* Mn2O4V [C2/m]: r²SCAN (remark: not the ground state; without LO-TO splitting) highest zone-center phonon 647 cm⁻¹
* Y2Ni3P4 [P-4m2]: GGA-PBEsol elastic constant C33 247.8 GPa, elastic constant C44 109.8 GPa, Poisson's ratio (Hill average) 0.243, longitudinal speed of sound in a polycrystal 6.738 km/s, transverse speed of sound in a polycrystal 3.925 km/s, elastic Debye temperature 528.4 K
* Al2AsIn3Sb4 [R3m], -2% biaxial strain in the (10-10) plane: GGA-PBEsol lattice constant a 4.481 Å, lattice constant c 53.29 Å, density 5.260 g/cm³, mean distance to the nearest neighbour 2.650 Å, shortest distance from Al to its first shell of neighbours 2.433 Å, longest distance from Al to its first shell of neighbours 2.701 Å
* AlCoNiTi [F-43m], at 8 GPa: r²SCAN volume 12 Å³ per atom
* PdPt7Zr [Fmm2]: AM05 (remark: doubtful: it includes the strain energy of another functional's geometry) formation energy -0.5 eV per atom
* GeN8Sn3Zn4 [P1]: PET-OMat-S+D3(BJ) (machine-learned potential) (remark: without LO-TO splitting) highest zone-center phonon 679 cm⁻¹
* wolframite-type MoNiO4 [P2/c], -1% biaxial strain in the (001) plane: HSE (remark: not the ground state) longest distance from Mo to its first shell of neighbours 2.139 Å, strain normal to the (001) plane 0.756 %
* LiO6Sc2Ta [R3], +0.75% biaxial strain in the (0001) plane: QSGW computed band gap 7.6 eV